Computed values

Crystal	Case	Theory	Remark	Core-level Zn 2p3/2 binding-energy shift (relative to the substrate's own line) [eV]	Initial-state part of the Zn 2p3/2 shift (relative to the substrate's own line) [eV]	Final-state (screening) part of the Zn 2p3/2 shift (relative to the substrate's own line) [eV]
amorphous InGaZnO4 with 6.9 OH per nm²	surface Zn atom (bonded to 3 O, and to Cl of the adsorbate; 0.8 Å below the adsorbate-free surface's top heavy atom) beside intact adsorbed Si2Cl6, coverage 0.86 per nm²	r2SCAN ΔSCF on r2SCAN+rVV10 geometries	its lab check passed, but had no case like this; one small patch, and a learned potential made the glass; the surface is metastable, as it has a lower form; at best metastable, as a reacted form is lower; a bond of the surface opens	0.92	0.72	0.20